We ran HSE06+D3 on MoSI (F-43m) and found that its theoretical smallest direct gap is 2.08 eV, its D_calc is 6.47 g/cm^3 and its energy above the convex hull of competing phases is -42 meV/atom.
When YBiO2Cl2 (P4/nmm) is calculated with hybrid DFT (HSE06), the theoretical smallest direct gap is 4.62 eV.
We ran hybrid DFT (HSE06) on Sc4O4SeS (P63/mmc) and found that its theoretical smallest direct gap is 2.85 eV.
When sodium cobalt iridium sulfide (Na2CoIrS4) (C2/m) is calculated with hybrid DFT (HSE06), the theoretical smallest direct gap is 1.61 eV.